* Mo5Mn5Si6 (space group Amm2): r²SCAN worst-axis ρ_0λ 32.1 ×10⁻¹⁶ Ω m², degree of transport spin polarisation 21 %
* Pd6Sb2As (space group P-62m): r²SCAN worst-axis ρ_0λ 13.8 ×10⁻¹⁶ Ω m²
* Cr2Rh8Pt (space group C2/m): r²SCAN worst-axis ρ_0λ 12.3 ×10⁻¹⁶ Ω m²
* SrPdPtSn2 (space group P4/nmm): r²SCAN worst-axis ρ_0λ 42.8 ×10⁻¹⁶ Ω m²
* TiNbCP (space group P63mc): r²SCAN worst-axis ρ_0λ 32.3 ×10⁻¹⁶ Ω m²
* CaY2InN (space group P4/mmm): r²SCAN worst-axis ρ_0λ 239 ×10⁻¹⁶ Ω m²
* Mg5Rh4Ga2 (space group P-1): r²SCAN worst-axis ρ_0λ 25.7 ×10⁻¹⁶ Ω m²
* CePrN2 (space group R-3m): r²SCAN worst-axis ρ_0λ 40.0 ×10⁻¹⁶ Ω m²